PBE0-D3(BJ)//ωB97X-D3(BJ) gives the gas-phase ion-pair formation e⁻ + OsOCl2 → OsOCl⁺ + Cl⁻ + e⁻ (remark: not checked against measurements; a ground state's spin is unsure) a thermochemical threshold energy at 0 K of 9.55 eV. r2SCAN ΔSCF on r2SCAN+rVV10 geometries predicts that a Si atom (in C6H16NSi; bonded to 2 H and N, and to O of the surface) of reacted SiH3(NiPr2) (split into C6H16NSi (on Ga and O) and H (on Zn)) on bare a-InGaZnO4 surface (coverage 0.86 per nm²) (remark: not checked against measurements; one small patch, and a learned potential made the glass; other products may be lower) has a core-level Si 2p3/2 binding-energy shift (relative to Si bonded to 3 H and N in gaseous SiH3(NiPr2)) of 1.20 eV, an initial-state part of the Si 2p3/2 shift (relative to Si bonded to 3 H and N in gaseous SiH3(NiPr2)) of 2.20 eV and a final-state (screening) part of the Si 2p3/2 shift (relative to Si bonded to 3 H and N in gaseous SiH3(NiPr2)) of -1.00 eV. r2SCAN-D4//PBE0-D3(BJ) predicts that gaseous NbBr3 has an energy of the broken-symmetry singlet relative to the triplet of 18.3 kJ/mol. harmonic transition-state theory on rev-vdW-DF2 predicts that the reaction Ru(chd)(CO)* → Ru(CO)* + chd* on Al-terminated RuAl(100) (chd: 1,3-cyclohexadiene) (remark: this method missed its lab check on barriers; only an estimate, as no saddle converged) has a log10 of the forward rate constant in s⁻¹ (200 °C) of -5.0, a log10 of the forward rate constant in s⁻¹ (300 °C) of -1.6, a log10 of the forward rate constant in s⁻¹ (400 °C) of 0.8 and a log10 of the backward rate constant in s⁻¹ (300 °C, per site at unit coverages) of 3.8. r2SCAN with half a core hole predicts that an O atom (neighbours Zn at 1.92 Å (which has 4 O), Zn at 1.95 Å (4 O), In at 2.15 Å (6 O); 2.3 Å from the defect) at an O vacancy (charge +2; the missing O was bonded to 2 In, 1 Ga and 1 Zn; nearest metals In at 1.9 Å, Zn at 2.0 Å, Ga at 2.4 Å, In at 2.6 Å and Zn at 3.2 Å) in amorphous InGaZnO_x (In/Ga/Zn molar ratio 1/1/4) (1 eV broadening, energy scale calibrated to ZnO's measured peak) (remark: not checked against measurements; a learned potential made the glass) has a peak cross-section of the O K-edge absorption (1st of 2 peaks) of 1.28 Mb and a peak cross-section of the O K-edge absorption (2nd of 2 peaks) of 0.60 Mb. DFT-r2SCAN predicts that the As_O defect in alpha-aluminium oxide (R-3c, #167) (in its lowest form at each charge) (remark: not checked against measurements) has a relaxation volume (charge -1, Fermi level at the valence band top) of 22.7 Å³, a relaxation volume (charge -1, Fermi level at the conduction band bottom) of 14.8 Å³, a slope of the formation energy with tensile biaxial strain in the (001) plane (charge -1, Fermi level at the valence band top) of -678 meV/%, a slope of the formation energy with tensile strain under uniaxial stress along [100] (charge -1, Fermi level at the valence band top, minimum over orientations) of -245 meV/% and a slope of the formation energy with tensile strain under uniaxial stress along [100] (charge -1, Fermi level at the valence band top, maximum over orientations) of -227 meV/%. DFT-r2SCAN predicts that Pca2₁ ZrO2 with 6.25% Ce on the cation sites ((111) film at +2% biaxial strain, one quasi-random Zr30Ce2O64 cell, lowest unconstrained path found for polarization reversal in 32 formula units) (remark: not checked against measurements) has a switching barrier of 15.6 meV per formula unit. HSE06-D3(BJ) on r2SCAN+rVV10 geometries predicts that an antiparallel bilayer of GaSe-type AlTe on InSe in AbbA BaaB stacking (sites lettered from the bottom, anions in capitals, strained to a common lattice) (remark: not checked against measurements) has an electrostatic potential step (vacuum above minus below) of 89.1 mV. optB88-vdW//r2SCAN+rVV10 predicts that the reaction SnCl4 → SnCl3* + Cl* on Si(100)-2×1:H, with a single H on every dimer atom (1.18 nm² cell) (remark: r2SCAN+rVV10 missed its lab check on barriers) has an activation barrier (from the adsorbed state) of 1.55 eV and a transition-state energy (relative to the separated reactants) of 1.05 eV. BEEF-vdW on rev-vdW-DF2 geometries gives an ordered monolayer of the alcohol C10H5F17O (R-OH → RO* + H*, R = 1H,1H,2H,2H-perfluorodecyl, H* on a surface anion) on bare monoclinic HfO2(-111) (remark: this kind of calculation missed its lab check; at one density or more, protons moved, so the layer isn't quite the equation's product) a packing density with the lowest energy per molecule (out of 2.29 and 3.44) of 2.29 molecules/nm². transition-state theory on HSE06-D3(BJ)//r2SCAN+rVV10 gives the reaction O-[C4H12NSi]* + HfCl4 → O-HfCl3* + [C4H12NSi]Cl at a full inhibitor layer of bis(dimethylamino)dimethylsilane (bound by SiMe2(NMe2)2 + H* → SiC4H12N* + C2H7N; 0.7 per nm²) on methylated a-SiO2 (SiOCH model) with 2.8 Si-CH3 and 1.4 OH per nm² (1.45 nm² cell, gas at 10 Pa) (remark: not checked against measurements; one patch of a glass that a learned potential made; the slab may have a lower form; with estimated vibrations) a log10 of the rate constant of the reaction from the adsorbed state in s⁻¹ (250 °C) of -5.9. detailed balance with unit sticking on rev-vdW-DF2 gives CH3CH(CH3)NCHCHNH on Ni/Si-terminated NiSi(111) (remark: this method missed its lab check on binding energies; the surface itself rearranges) a log10 of the desorption rate constant in s⁻¹ (200 °C) of -17.5, a log10 of the desorption rate constant in s⁻¹ (300 °C) of -10.9 and a log10 of the desorption rate constant in s⁻¹ (400 °C) of -6.3. ωB97M-V//ωB97X-D3(BJ) gives gaseous SiH2F(NsBu2) (name: (di-sec-butylamino)fluorosilane) a change in the cation's energy on relaxing from the neutral's geometry of -0.47 eV. LAK + Boltzmann transport with a constant mean free path gives BaIn (Cmcm, #63) (r2SCAN structure, axes c < a < b) (remark: the same calculation in r2SCAN missed its lab check; the mean Hall coefficient's sign depends on the scattering that is assumed) an ordinary weak-field Hall coefficient at 295 K (negative if electron-like) (field along a) of 5.65 ×10⁻¹⁰ m³/C, an ordinary weak-field Hall coefficient at 295 K (negative if electron-like) (field along b) of 1.94 ×10⁻¹⁰ m³/C, an ordinary weak-field Hall coefficient at 295 K (negative if electron-like) (field along c) of -6.44 ×10⁻¹⁰ m³/C and an ordinary weak-field Hall coefficient at 295 K (negative if electron-like) (averaged over directions) of 0.385 ×10⁻¹⁰ m³/C. r2SCAN+rVV10 predicts that tetragonal (P42/nmc) HfO2 co-doped with Al on 12.5% and Ce on 6.25% of the cation sites, with compensating vacancies on 3.12% of the O sites (stress-free, one quasi-random Hf26Al4Ce2O62 cell) (remark: the tetragonal cell is distorted, and is tetragonal only on average) has a mean Born effective charge of Al of 3.12 e, a mean Born effective charge of Hf of 5.13 e, a mean Born effective charge of Ce of 5.30 e and a mean Born effective charge of O of -2.53 e. rev-vdW-DF2 predicts that Al(N(CH3)3) adsorbed on Pt(111) (remark: this method missed its lab check) has a formation energy (against Al(s), CH4(g), NH3(g) and H2(g)) of -1.02 eV. DFT-r2SCAN gives an O atom (bonded to 1 In and 2 Ga; to 2 In and 2 Ga without the defect; 3.05 Å from the defect) at an O vacancy holding one H (charge +1; as H on metal; the missing O was bonded to 4 In; nearest metals In at 2.1 Å, In at 2.2 Å, In at 2.3 Å, Ga at 3.3 Å and In at 3.6 Å) in amorphous indium gallium oxide with an atomic In:Ga ratio of 1:2 (remark: such values missed their lab check; a learned potential made the glass) a quadrupole coupling C_Q of ¹⁷O of 3.39 MHz and a field-gradient asymmetry η of 0.15. B2GP-PLYP-D3(BJ)//ωB97X-D3(BJ) gives the gas-phase dissociative ionization e⁻ + Mo(cod)(CO)2 → Mo(CO)2⁺ + cod + 2 e⁻ (cod: 1,5-cyclooctadiene) (remark: not checked against measurements) a thermochemical threshold energy at 0 K of 10.43 eV. LAK + defect scattering theory gives the Pd_Cu defect in copper dialuminide (I4/mcm, #140) (remark: not checked against measurements) a residual resistivity in the dilute limit (averaged over directions) of 1.31 μΩ cm per at.%. rev-vdW-DF2//r2SCAN+rVV10 predicts that the reaction PH3(g) → PH2* + H* (dissociative adsorption; PH2 goes to the Al atom and H to the As atom) at two bonded surface atoms (bare Al and bare As) on clean AlAs(110) (1.36 nm² cell) (remark: r2SCAN+rVV10 missed its lab check on barriers) has an activation barrier (from the adsorbed state) of 1.33 eV, a transition-state energy (relative to the separated reactants) of 0.45 eV and a reverse barrier of 1.00 eV. PBE0-D3(BJ) on r2SCAN+rVV10 geometries gives the reaction Si-O + HF → Si-F + H-O of one molecule with one Si-O bond in amorphous silicon oxycarbide with 9% C and no H (modelled as Si42C10O64) (mean over 3 typical bonds) (remark: barely checked against measurements; the glass is a bond-switching model; probably about 0.2 eV too low, to judge by coupled cluster on molecules; at some sites the attacked bond doesn't fully break; at some sites a higher saddle may lie on the way) a transition-state energy (relative to the free gas and the empty glass) of 1.02 eV and an activation barrier (from the molecule's lowest state beside the bond) of 1.35 eV. ωB97M-V//ωB97X-D3(BJ) predicts that the gas-phase dissociation ZrCl(OH)⁺ → ZrCl + OH⁺ (remark: not checked against measurements; a ground state's spin is unsure) has a dissociation energy at 0 K of 12.01 eV. optB88-vdW//r2SCAN+rVV10 gives the reaction Ta(NtBu)(NMe2)3 → C10H26N4Ta* + H* (by C-H scission; Ta(NtBu)(NMe2)3 = (tert-butylimido)tris(dimethylamido)tantalum) on clean tungsten (110) surface (1.13 nm² cell) (remark: r2SCAN+rVV10 missed its lab check on barriers) an activation barrier (from the adsorbed state) of 0.74 eV and a transition-state energy (relative to the separated reactants) of -3.26 eV. HSE06-D3(BJ)//r2SCAN+rVV10 predicts that the reaction O-H* + RuCpEt(CO)2 → O-RuEt(CO)2* + CpH (RuCpEt(CO)2 = dicarbonyl(cyclopentadienyl)(ethyl)ruthenium) on Cu2O(100) with bridging OH at an areal density of 5.6/nm², standing in for copper's native oxide (1.43 nm² cell) (remark: not checked against measurements) has a reaction energy (from the separated reactants to the adsorbed products) of 0.62 eV, a reaction energy (from the separated reactants to the separated products) of 0.82 eV, a reaction energy (from the separated reactants to the separated products, with the surface annealed) of 0.63 eV and a desorption energy of the gaseous product of 0.20 eV. optB88-vdW//rev-vdW-DF2 predicts that the reaction Ti(NH2)CpCl2* → Ti(NH2)CpCl* + Cl* on N/Ti-terminated TiN(100) (remark: this method puts whole depositions too far uphill) has a reaction energy (each species adsorbed separately) of -0.18 eV. ωB97M-V//ωB97X-D3(BJ) predicts that the gas-phase protolysis MoO2Cl2 + CH3CH(CH3)OH → MoO2(CH3CH(CH3)O)Cl + HCl has a Eckart tunneling factor at the highest transition state (100 °C) of 1.4, a Eckart tunneling factor at the highest transition state (200 °C) of 1.3, a Eckart tunneling factor at the highest transition state (300 °C) of 1.2 and a Eckart tunneling factor at the highest transition state (400 °C) of 1.1. rev-vdW-DF2 on r2SCAN+rVV10 geometries gives one Au atom on a perfect, vacancy-free 1H-MoS2 ML sheet (freestanding) (remark: the same calculation in r2SCAN+rVV10 missed its lab check) a binding energy (at its deepest site, against the free atom, positive if bound) of 0.90 eV and an energy relative to the free atom (at the transition state for passing through) of 5.29 eV. DFT-r2SCAN predicts that a three-Ga-backed N dangling-bond trap near the SiO2-on-GaN(1-100) interface (0.9 Å into the GaN from interface 2, Fermi level at the VBM of GaN, against H2 molecules) (remark: one site in one model; not checked against measurements) has a formation energy from the H-passivated site (charge 0) of 2.61 eV and a formation energy from the H-passivated site (charge -1) of 3.54 eV. r2SCAN+rVV10 predicts that iridium (111) surface, bare before adsorption, with 23.6 × 10¹⁴ H atoms/cm² adsorbed (0.76 nm² cell) (remark: from a provisional projection) has a mean ICOHP of the intact back bonds to Ir before the modification (surface Ir bonded to 2 H of the added atoms) of -1.53 eV and a mean ICOHP of the intact back bonds to Ir after the modification (surface Ir bonded to 2 H of the added atoms) of -1.39 eV. DFT-r2SCAN gives Hf on In's site next to interstitial O in bixbyite In2O3 (Ia-3) (charge +1, on the In site with 6 O at 2.13 to 2.23 Å, atom: Hf with 7 O at 2.08 to 2.19 Å, part of the defect) a Bader charge of Hf (ground state) of 2.62 e. CCSD(T)//ωB97X-D3(BJ) predicts that the gas-phase dissociation RuO2F → RuOF + O (remark: not checked against measurements; some of this molecule's thresholds have a large triples correction; a ground state's spin is unsure) has a bond dissociation energy at 0 K of 4.82 eV. LDA on r2SCAN+rVV10 geometries predicts that an M-phase (P21/c) Hf0.5Zr0.5O2 (-111) film with 8 layers of metal ions and vacuum on both sides (Hf and Zr in alternate planes, with 4 × (O replaced by 2 F) on each face per 44 Å² cell) (remark: not checked against measurements) has a surface energy (mean of both faces, relative to the crystal and free HF and H2O at 0 K) of -1.2 J/m2, an energy relative to the bulk monoclinic (P21/c) phase and free HF and H2O at 0 K of -204.3 meV per cation, an energy change from the bare film (per O replaced by 2 F, taking up HF and giving off H2O, negative if favorable) of -1.737 eV and a magnitude of the difference between its faces' vacuum levels of 0.29 eV.